First-principles data

Formula	Case	Method	Remark	Thermochemical threshold energy at 0 K [eV]
gas-phase dissociative electron attachment e⁻ + Ru(C4H6) → Ru⁻ + 1,3-C4H6	ligand: butadiene	PBE0-D3(BJ)//ωB97X-D3(BJ)	not checked against measurements; an atom's spin-orbit lowering may be too small	1.49
gas-phase dissociative ionization e⁻ + Si(O)MeF → SiMeF⁺ + O + 2 e⁻	-	ωB97M-V//ωB97X-D3(BJ)	not checked against measurements	14.92
gas-phase ion-pair formation e⁻ + tBu → CMe2⁺ + CH3⁻ + e⁻	parent molecule: tert-butyl radical	PBE0-D3(BJ)//ωB97X-D3(BJ)	not checked against measurements	11.58
the gas-phase dissociative ionization e⁻ + CuCp(CO) → CuCp + CO⁺ + 2 e⁻	-	r2SCAN-D4//ωB97X-D3(BJ)	not checked against measurements	16.45
gas-phase dissociative ionization e⁻ + BH2(NEt2) → BH2 + NEt2⁺ (rearranged) + 2 e⁻	-	B2GP-PLYP-D3(BJ)//ωB97X-D3(BJ)	not checked against measurements	10.61
gas-phase dissociative ionization e⁻ + Si(NH2)(OMe)3 → Si(NH2)(OMe)2 + OCH3⁺ (rearranged) + 2 e⁻	-	PBE0-D3(BJ)//ωB97X-D3(BJ)	not checked against measurements	12.34
the gas-phase ion-pair formation e⁻ + TeEtF → TeF⁻ + C2H5⁺ + e⁻	-	PBE0-D3(BJ)//ωB97X-D3(BJ)	not checked against measurements	8.28
the gas-phase dissociative ionization e⁻ + Si2H5(NiPr2) → SiH2(NiPr2)⁺ + SiH3 + 2 e⁻	parent molecule: (diisopropylamino)disilane	ωB97M-V//ωB97X-D3(BJ)	not checked against measurements	9.09
gas-phase dissociative electron attachment e⁻ + Ru(acac)3 → Ru(acac)2 + acac⁻	acac: acetylacetonato	r2SCAN-D4//ωB97X-D3(BJ)	not checked against measurements	0.67
gas-phase ion-pair formation e⁻ + SnCl(OEt) → Sn(OEt)⁺ + Cl⁻ + e⁻	-	r2SCAN-D4//ωB97X-D3(BJ)	not checked against measurements	7.04
dissociative electron capture by gaseous SiFI₃ to give SiFI₂⁻ and atomic iodine	-	B2GP-PLYP-D3(BJ)//ωB97X-D3(BJ)	not checked against measurements	-0.05
BHF⁺ formation from gas-phase BH₂F (e⁻ + BH₂F → BHF⁺ + H + 2e⁻)	-	r2SCAN-D4//ωB97X-D3(BJ)	not checked against measurements	12.39
gas-phase dissociative electron attachment e⁻ + GeMe(NH2)3 → GeMe(NH2)2 + NH2⁻	-	ωB97M-V//ωB97X-D3(BJ)	not checked against measurements	3.08
the gas-phase ion-pair formation e⁻ + CHClI → CHI⁺ + Cl⁻ + e⁻	-	r2SCAN-D4//ωB97X-D3(BJ)	not checked against measurements	8.82
gas-phase ion-pair formation e⁻ + SiH2(OiPr) → SiH(OiPr)⁺ + H⁻ + e⁻	-	PBE0-D3(BJ)//ωB97X-D3(BJ)	not checked against measurements	9.84
gas-phase dissociative electron attachment e⁻ + Si(NMe2)(OMe)2 → Si(OMe)2 + NMe2⁻	-	B2GP-PLYP-D3(BJ)//ωB97X-D3(BJ)	not checked against measurements	1.50